DFT results

Rb<sub>2</sub>MgZnP<sub>2</sub> (Pmmn) | DFT (PBE) | volume 28.8 Å³ per atom
Sc<sub>2</sub>O(OH)<sub>2</sub>Br<sub>2</sub>·H<sub>2</sub>O (P-1) | r²SCAN+rVV10 | volume 13.7 Å³ per atom